Computed values

## ZrTiGe2O8 in I-4, tetragonal
B1WC results
remark: doubtful: it includes the strain energy of another functional's geometry
mixing energy relative to ZrGeO4 and TiGeO4 in the I41/a structure: 18.17 meV per atom